DFT results

According to HSE06 hybrid DFT, tetragonal Pb2MgSeTe2 [#139] (on the lattice of Pb2CdSeTe2) has a computed electronic band gap of 1.2 eV.